{"compound": "amorphous mixed oxide of indium, gallium and zinc in the atomic proportions 2:1:2", "system": "In atom (bonded to 5 O; 2.96 Å from the defect) at interstitial H (charge +1; as a hydroxyl; nearest metals In at 2.6 Å, In at 2.7 Å, Ga at 2.7 Å, In at 2.8 Å and In at 3.0 Å)", "method": "DFT-r2SCAN", "remark": "such values missed their lab check, which had only other elements; a learned potential made the glass", "C_Q(¹¹⁵In) [MHz]": -173, "quadrupolar asymmetry": 0.66}
{"compound": "amorphous mixed oxide of indium, gallium and zinc in the atomic proportions 10:1:1", "system": "In atom (with a share of the trapped electrons; neighbours O at 2.17, 2.19, 2.20 and 2.39 Å; nearest metal In at 2.97 Å; 1.95 Å from the defect) at an O vacancy with one H 3.6 Å away (charge -1; as H on metal; the missing O was bonded to 3 In and 1 Zn; the metals nearest to the vacant site are In at 1.7 Å, In at 2.0 Å, In at 2.3 Å, In at 3.5 Å and In at 3.9 Å)", "method": "HSE06 on r2SCAN geometries", "remark": "such values missed their lab check, which had only other elements; a learned potential made the glass; it may ionize in a larger cell; metals trap two of the electrons, and in HSE06 such forms are almost never as stable as charge +1", "C_Q(¹¹⁵In) [MHz]": -253, "quadrupolar asymmetry": 0.73}